| compound | space group | functional | average volume per atom [A^3/atom] |
|---|---|---|---|
| BaK6O4 | P6_3mc, no. 186 | r2SCAN meta-GGA | 21.9 |